Calculated properties

Crystal  Symmetry  System  Functional  Distance from the Bi atom to its nearest neighbour, N (charge +2) [Å]  Displacement of the Bi atom from the lattice site (charge +2) [Å]  Distance from the Bi atom to its nearest neighbour, N (charge +1) [Å]  Displacement of the Bi atom from the lattice site (charge +1) [Å]  Distance from the Bi atom to its nearest neighbour, N (charge 0) [Å]  Displacement of the Bi atom from the lattice site (charge 0) [Å]
monoclinic ordered Sc0.125Al0.875N  Cm, No. 8  bismuth atom occupying an aluminum lattice site, an ordered alloy, on the 2a site with 4 N neighbours at a mean 1.91 Å  hybrid DFT (HSE06)  2.06  0.03  2.14  0.05  2.19  0.04